We ran hybrid DFT (HSE06) on BeRb2I4 in P21/m and found that its calculated energy band gap is 4.86 eV. We ran DFT (r2SCAN) on NbTa5Ti6N14 in P1 and found that its calculated energy band gap is 0.00 eV.